{"compound": "β-Ga2O3 (space group C2/m) doped with 6.3×10²⁰ cm⁻³ Tl substituting for 1.67% of the Ga", "system": "periodic supercell, dopant charge state q = 0, site next to 6 O, undoped r2SCAN cell parameters, site point group m, SOC not included", "method": "r²SCAN", "remark": "the same calculation in HSE06 missed its lab check; another form is close in energy, and other methods may prefer it", "calculated change in the gap between the host-like VBM and CBM on doping [eV]": -0.065}
{"compound": "InAlP2 (P-4m2) with Ge replacing 3.12% of the P atoms, i.e. 6.8×10²⁰ Ge atoms per cm³", "system": "ordered-alloy model without spin-orbit coupling, periodic arrangement of neutral dopant atoms, undoped bulk r2SCAN cell dimensions", "method": "LAK on r2SCAN geometries", "remark": "not checked against measurements; other states lie between the host-like edges", "calculated change in the gap between the host-like VBM and CBM on doping [eV]": -0.030}
{"compound": "Ia-3 In2O3 with 9.5×10²⁰ B atoms/cm³ occupying 3.12% of the In positions", "system": "periodically repeated neutral dopants, site with 6 O neighbors and point symmetry 1, r2SCAN lattice constants of the pristine host, no SOC", "method": "HSE06 on r2SCAN geometries", "remark": "this method missed its lab check; another form is close in energy, and other methods may prefer it; other states lie between the host-like edges", "calculated change in the gap between the host-like VBM and CBM on doping [eV]": -0.002}
{"compound": "2H-MoTe2 (P63/mmc) with O on 6.25% of the Te sites (1.6×10²¹ cm⁻³)", "system": "bulk layered crystal, periodic array of neutral dopants, at the undoped r2SCAN+rVV10 lattice, no spin-orbit coupling", "method": "LAK on r2SCAN+rVV10 geometries", "remark": "the same calculation in HSE06 missed its lab check; other states lie between the host-like edges", "calculated change in the gap between the host-like VBM and CBM on doping [eV]": -0.207}
{"compound": "HfS2 (P-3m1) with 1.04% of the S sites occupied by Cl (3.1×10²⁰ cm⁻³)", "system": "non-SOC calculation, bulk layered phase, ordered array of charge-neutral dopants, undoped lattice constants from r2SCAN+rVV10", "method": "LAK on r2SCAN+rVV10 geometries", "remark": "the same calculation in HSE06 missed its lab check", "calculated change in the gap between the host-like VBM and CBM on doping [eV]": 0.000}
{"compound": "bulk BAs (F-43m) in which Si substitutes for 3.12% of the B (N_Si = 1.1×10²¹ cm⁻³)", "system": "neutral dopants on a regular lattice, r2SCAN cell of the dopant-free crystal, SOC off", "method": "r²SCAN", "remark": "the same calculation in HSE06 missed its lab check", "calculated change in the gap between the host-like VBM and CBM on doping [eV]": -0.066}
{"compound": "ZnSe (F-43m) with Li on 3.12% of the Zn sites (6.9×10²⁰ cm⁻³)", "system": "periodic array of neutral dopants, at the undoped r2SCAN lattice, no spin-orbit coupling", "method": "LAK on r2SCAN geometries", "remark": "the same calculation in HSE06 missed its lab check", "calculated change in the gap between the host-like VBM and CBM on doping [eV]": 0.051}
{"compound": "HfS2 (P-3m1) with N on 5.56% of the S sites (1.7×10²¹ cm⁻³)", "system": "bulk layered crystal, periodic array of neutral dopants, at the undoped r2SCAN+rVV10 lattice, no spin-orbit coupling", "method": "TASK on r2SCAN+rVV10 geometries", "remark": "the same calculation in HSE06 missed its lab check", "calculated change in the gap between the host-like VBM and CBM on doping [eV]": 0.278}
{"compound": "HfS2 (P-3m1) with Br on 1.04% of the S sites (3.1×10²⁰ cm⁻³)", "system": "bulk layered crystal, periodic array of neutral dopants, at the undoped r2SCAN+rVV10 lattice, no spin-orbit coupling", "method": "LAK on r2SCAN+rVV10 geometries", "remark": "the same calculation in HSE06 missed its lab check", "calculated change in the gap between the host-like VBM and CBM on doping [eV]": -0.002}
{"compound": "Si3Ge (space group P-4m2) in which Be replaces 2.08% of the Si atoms (7.5×10²⁰ cm⁻³)", "system": "ordered alloy, periodic neutral dopants, 2Si+2Ge neighbor site, undoped r2SCAN lattice parameters, site sym. mm2, w/o SOC", "method": "TASK on r2SCAN geometries", "remark": "the same calculation in HSE06 missed its lab check; another form is close in energy, and other methods may prefer it", "calculated change in the gap between the host-like VBM and CBM on doping [eV]": -0.096}
{"compound": "cubic ZnS (F-43m) with Al at 6.25% of the Zn positions and a dopant density of 1.6 × 10²¹ /cm³", "system": "neutral dopants on a regular lattice, r2SCAN cell of the dopant-free crystal, SOC off", "method": "LAK on r2SCAN geometries", "remark": "the same calculation in HSE06 missed its lab check", "calculated change in the gap between the host-like VBM and CBM on doping [eV]": 0.057}
{"compound": "AlAs (F-43m) with Se on 3.12% of the As sites (6.8×10²⁰ cm⁻³)", "system": "periodic array of neutral dopants, at the undoped r2SCAN lattice, no spin-orbit coupling", "method": "TASK on r2SCAN geometries", "remark": "the same calculation in HSE06 missed its lab check", "calculated change in the gap between the host-like VBM and CBM on doping [eV]": -0.021}